DFT results

Compound	System	Method	Net number of unpaired spins (0.4 Å apart)	Net number of unpaired spins (0.45 Å apart)	Net number of unpaired spins (0.5 Å apart)	Net number of unpaired spins (0.6 Å apart)	Net number of unpaired spins (0.7 Å apart)	Net number of unpaired spins (0.8 Å apart)
an isolated pair of neutral Ag and Bi atoms	lowest electronic state found, spin-unrestricted	scalar-relativistic r²SCAN	0.00	0.00	0.00	2	0.00	0.00